glassy Ti17.7Nb13.4O68.9 by r²SCAN with HSE06's shift (remark: a learned potential made the glass) => calculated Tauc gap 4.085 eV, refractive index at 633 nm 2.316
glassy gallium-germanium-arsenic-selenium (23 at.% Ga, 21 at.% Ge, 23 at.% As and 33 at.% Se) by r²SCAN with HSE06's shift (remark: a learned potential made the glass; this method failed a lab check: Tauc gap, between like materials) => calculated Tauc gap 0.994 eV
amorphous Hf61Ti17Nb12Ta10 oxide by r²SCAN with HSE06's shift (remark: a learned potential made the glass) => calculated Tauc gap 4.400 eV, refractive index at 633 nm 2.171
amorphous Si58Mg34Ca8 oxynitride with 24% N by r²SCAN with HSE06's shift (remark: a learned potential made the glass) => calculated Tauc gap 5.391 eV, refractive index at 633 nm 1.687